1. L10 titanium monoaluminide, Ag dopant on a Ti site, substituted fraction x = 1/16: PET-OMat-S (machine-learned potential) substitution energy 0.98 eV
2. ordered Sn₀.₇₅Ge₀.₂₅O₂ (Pmmm), F dopant on an O site (site 4 of 4), substituted fraction x = 1/16: SevenNet-0+D3(BJ) (machine-learned potential) substitution energy 0.40 eV
3. alpha2-trititanium aluminide, W dopant on an Al site, substituted fraction x = 1/6: DFT-HSE06 (remark: doubtful: it includes the strain energy of another functional's geometry) substitution energy 2.18 eV
4. La₃Cu₄Al₄ (I4̄2m), Zn dopant on a Cu site, substituted fraction x = 1/12: DFT-HSE06 substitution energy -0.14 eV
5. Al₈Ge (I4/mmm), Ga dopant on an Al site (next to 11 Al and 1 Ge), substituted fraction x = 1/24: DFT-HSE06 (remark: doubtful: it includes the strain energy of another functional's geometry) substitution energy 0.16 eV
6. TaRuNi₄ (F4̄3m), Co dopant on a Ru site, substituted fraction x = 1/4: DFT-PBEsol substitution energy 0.20 eV
7. Nb2MnPd (P4/mmm), Cu substituting for Pd, 1 in 8: BEEF-vdW substitution energy 0.99 eV
8. BaNi3Ge2 (P63/mmc), Ga substituting for Ge, 1 in 12: r2SCAN+SOC (remark: doubtful: it includes the strain energy of another functional's geometry) substitution energy 0.29 eV
9. ordered Rb₀.₅K₀.₅AgTe (P3̄m1), Co dopant on an Ag site, substituted fraction x = 1/8: MACE-MPA-0 (machine-learned potential) substitution energy 1.63 eV
10. TiV₂N (P4/nmm), Mn dopant on a Ti site, substituted fraction x = 1/8: SevenNet-0 (machine-learned potential) substitution energy 2.38 eV
11. In4NPAs2 (Pm), O substituting for P, 1 in 4: DFT (LDA) (remark: doubtful: it includes the strain energy of another functional's geometry) substitution energy -2.10 eV
12. stannite Cu₂CdSnTe₄, Sr dopant on a Cd site, substituted fraction x = 1/4: mBEEF (remark: doubtful: it includes the strain energy of another functional's geometry) substitution energy -1.75 eV
13. Pb₅Sn₂S₅Se₂ (Cm), Bi dopant on a Pb site (site 1 of 5), substituted fraction x = 1/15: DFT-HSE06 substitution energy 1.10 eV
14. Mo2S3Se (R3m), As substituting for Se (site 1 of 2), 1 in 6: HSE06+D3(BJ) (remark: doubtful: it includes the strain energy of another functional's geometry) substitution energy 1.64 eV
15. A15 V3Pd (Pm-3n), Mn substituting for Pd, 1 in 8: DFT-HSE06 substitution energy 1.08 eV
16. Zr3SnN (Cmcm), Al substituting for Sn, 1 in 6: MACE-MPA-0 (machine-learned potential) substitution energy 0.28 eV
17. B11 TiAu (P4/nmm), W substituting for Au, 1 in 16: r2SCAN+SOC (remark: doubtful: it includes the strain energy of another functional's geometry) substitution energy 2.57 eV
18. Nb2TiMoC4 (I-4m2), Hf substituting for Mo, 1 in 4: WC (remark: doubtful: it includes the strain energy of another functional's geometry) substitution energy -2.17 eV
19. La₃Cu₂Al₃ (P2₁/m), Zn dopant on an Al site (9-fold site), substituted fraction x = 1/12: DFT-PBEsol substitution energy 0.19 eV
20. Hf2CN (I41/amd), O substituting for N, 1 in 8: DFT-HSE06 (remark: doubtful: it includes the strain energy of another functional's geometry) substitution energy -1.33 eV
21. plattnerite (plumbic oxide), C dopant on an O site, substituted fraction x = 1/16: DFT-PBEsol substitution energy 6.77 eV
22. EuHBr (P4/nmm), Se substituting for Br, 1 in 8: SevenNet-l3i5 (machine-learned potential) substitution energy 0.39 eV
23. Sc₅Si₃ (P6₃/mcm), In dopant on a Sc site (8-fold site), substituted fraction x = 1/30: DFT-HSE06 substitution energy 1.88 eV
24. Ag3Cu4 (I4/mmm), Ni substituting for Ag (12-fold site), 1 in 15: DFT-HSE06 substitution energy 0.88 eV
25. Ag₃SbSe₃ (R3̄), As dopant on a Sb site, substituted fraction x = 1/4: DFT-PBEsol substitution energy 0.55 eV
26. ordered Ga₀.₇₅Al₀.₂₅As₀.₈₇₅Sb₀.₁₂₅ (Pmm2), Se dopant on an As site (site 3 of 4), substituted fraction x = 1/14: mBEEF (remark: doubtful: it includes the strain energy of another functional's geometry) substitution energy 0.77 eV
27. AgHg₂BSe₄ (I4̄), Bi dopant on a Hg site (site 1 of 2), substituted fraction x = 1/8: r2SCAN+rVV10+SOC (remark: doubtful) substitution energy 1.18 eV
28. CaRuPtSi₂ (I4̄m2), Ge dopant on a Si site, substituted fraction x = 1/10: DFT-r2SCAN substitution energy 0.52 eV
29. zirconium pentatelluride (Cmcm), Pd dopant on a Zr site, substituted fraction x = 1/6: DFT (LDA) (remark: doubtful: it includes the strain energy of another functional's geometry) substitution energy 3.50 eV
30. ordered In₀.₇₅Al₀.₂₅As₀.₅Sb₀.₅ (P3m1), Te dopant on a Sb site (site 2 of 2), substituted fraction x = 1/8: PET-MAD-S 1.6+D3(BJ) (machine-learned potential) substitution energy -0.46 eV
31. alpha-magnesium silver antimonide, Bi dopant on a Sb site, substituted fraction x = 1/8: mBEEF (remark: doubtful: it includes the strain energy of another functional's geometry) substitution energy 0.35 eV
32. CuAlTe2 (I-42d), Sn substituting for Te, 1 in 16: rev-vdW-DF2 (remark: doubtful: it includes the strain energy of another functional's geometry) substitution energy 1.78 eV